compound; space group; case; theory; electron effective mass m* [m_e]
SrCaSn; Pnma; -; r2SCAN, over all directions; 0.26
In4SnS4; Pa-3; -; r2SCAN, without spin-orbit coupling, over all directions; 0.19
GaSiO3; P21; -; r2SCAN+rVV10, without spin-orbit coupling, over all directions; 2.64
MgIn2GeN4; I-42m; -; r²SCAN; 0.15
Rb2SiF6; Fm-3m; -; r2SCAN+rVV10; 0.54
ScO2; C2/m; -; r2SCAN+rVV10, without spin-orbit coupling, over all directions; 1.86
MgAl2O4 spinel; Fd-3m; -; HSE06 with spin-orbit coupling where it matters, over all directions; 0.39
Ag2SiP2; I-42d; -; r2SCAN, without spin-orbit coupling, over all directions; 0.21
Bi3InTa4O16; P2; -; r2SCAN+rVV10; 2.10
Ba3In2O6; I4/mmm; -; HSE06 with spin-orbit coupling where it matters, over all directions; 0.39
ZnCN2; I-42d; -; r2SCAN+rVV10, without spin-orbit coupling, over all directions; 0.76
ThOSe; P4/nmm; -; r²SCAN; 0.51
Mg4HgS5; Cmc21; -; r²SCAN; 0.36
LiTl3O2; C2/m; -; r2SCAN, over all directions; 0.42
Zn2GaAsN4; I-4; -; HSE06 with spin-orbit coupling where it matters, over all directions; 0.22
Ca2PbO4; Pbam; -; r²SCAN; 0.41
TaVO5; Pnma; -; HSE06 with spin-orbit coupling where it matters, over all directions; 0.73
RbAu(SeO4)2; C2/m; -; r²SCAN; 2.03
YSc3O6; Ia-3; carriers: electrons; HSE06 with spin-orbit coupling where it matters, over all directions; 1.06
Sr3Zr2O7; Ccce; -; HSE06 with spin-orbit coupling where it matters, over all directions; 0.93
ZrSnTe4; Cmc21; -; r2SCAN, over all directions; 0.43
Zn(IO3)2; P21; -; HSE06 with spin-orbit coupling where it matters, over all directions; 2.07
InTa3O9; P21/m; -; HSE06 with spin-orbit coupling where it matters, over all directions; 1.01
O3-type NaCoO2; -; -; r2SCAN+rVV10, without spin-orbit coupling, over all directions; 1.30